First-principles data

According to HSE06//r2SCAN+rVV10, the removal of one surface atom as H2O(g) on monoclinic HfO2 (-111), hydroxylated to 2.3 terminal and 2.3 bridging OH per nm², with 4.6 HCl adsorbed per nm² (simulation cell with a 1.31 nm² cross-section parallel to the surface) (remark: not checked against measurements; an upper bound) has a removal energy of the most easily removed site found, with surface species providing any ligands of 1.27 eV.